| Formula | Symmetry | lab value | Method | Result |
|---|---|---|---|---|
| MnFeO3 | Ibca | - | Boltzmann equation in r²SCAN+U | share of the lattice thermal conductivity that is tunnelling between modes at 300 K by the Boltzmann equation in r2SCAN+U 9.74 %; mean width of the phonons, as a share of their frequency, in r2SCAN+U at 300 K 2.2 % |
| scheelite-type CaMoO4 | I41/a | thermal conductivity = 3.97 W/(m K) (298 K) | Boltzmann equation in the hybrid HSE06 | share of the lattice thermal conductivity that is tunnelling between modes at 300 K by the Boltzmann equation in HSE06 12.89 %; ratio of the best direction's lattice thermal conductivity to the worst's at 300 K by the Boltzmann equation in HSE06 1.12; lattice thermal conductivity in HSE06 at 300 K in the worst direction 2.68 W/(m K); mean width of the phonons, as a share of their frequency, at 300 K by the Boltzmann equation in HSE06 2.78 %; mean lattice thermal conductivity at 300 K by the Boltzmann equation in HSE06 2.90 W/(m K) |